Simulation summary

formula & system & theory & remark & initial-state Ga 1s binding-energy shift (relative to its element's mean in the defect-free film) [eV] & initial-state Ga 1s binding-energy shift (relative to the same atom without the defect) [eV] \\
\hline
amorphous InGaZnO4 & Ga atom (bonded to 5 O; to 6 O without the defect; 2.31 Å from the defect) at an O vacancy (charge 0; the missing O was bonded to 1 In and 3 Ga; nearest metals Ga at 1.8 Å, Ga at 2.3 Å, Ga at 2.3 Å, In at 2.4 Å and Ga at 3.6 Å) & DFT (r2SCAN) & not checked against measurements; a learned potential made the glass; it may ionize in a larger cell; with the core hole its sign may differ & 0.25 & 0.10 \\